{"formula": "the reaction CCCCC* → CCCC* + C* on Si-terminated TaSi2(10-12)", "xc": "rev-vdW-DF2", "remark": "not checked against measurements; the surface itself rearranges", "Δ_rE for separately adsorbed species [eV]": -0.37}